Simulation summary

formula  symmetry  functional  theoretical band gap [eV]
SrSnHf2O6  Pmm2  WC  2.77